[r2SCAN] AsP, (11-20) thin film, thickness of about 9 Å, with substitution of the outermost As by Ge: work function = 4.89 eV
[RPBE] rock-salt TiN in Fm-3m, (001) surface, 6.4 Å film: work function = 2.59 eV; vs experimental value: TiN (Fm-3m): work function = 4.7 eV